{"formula": "am-InGaZnO4", "case": "O atom (bonded to 1 In, 1 Ga and 1 Zn; 2.48 Å from the defect) at interstitial H (charge -1; as H on metal; nearest metals Zn at 1.6 Å, Zn at 1.7 Å, Zn at 3.0 Å, Ga at 3.1 Å and Zn at 3.2 Å)", "xc": "r²SCAN", "remark": "not checked against measurements; a learned potential made the glass; usually not the lowest form at this charge; without the cell's charged background, about 0.2 eV higher per unit of positive charge; with the core hole its sign may differ", "initial-state O 1s binding-energy shift (relative to its element's mean in the defect-free film) [eV]": -0.88, "initial-state O 1s binding-energy shift (relative to the same atom without the defect) [eV]": -0.15}